When a complex of a Si atom occupying an Al lattice site and a Zr atom occupying an Al lattice site (SiAl–ZrAl) in AlN (charge 0, spin 1, about C1 symmetry, nucleus: Al with 4 N at 1.84 to 1.91 Å, 3.19 Å from the atom with the most spin) is calculated with HSE06 (remark: the isotropic part lacks core polarization), the ²⁷Al Fermi contact coupling A_iso is 6.10 MHz and the ²⁷Al dipolar hyperfine coupling b (A_∥ = a_iso + 2b) is 0.47 MHz.